{"compound": "K3SrAc2O6", "space_group": "C2/m", "method": "DFT (r2SCAN)", "total spin moment (SOC included) [μB per formula unit]": 0.79}